Computed values

Formula & Space group & Method & Atomic volume [Å³ per atom] \\
\hline
ordered Sn0.5Ge0.5 & P6_3/mmc, hexagonal & DFT (LDA) & 23 \\
ordered Si0.5Ge0.5 & R3m, rhombohedral & GFN1-xTB (tight binding) & 23 \\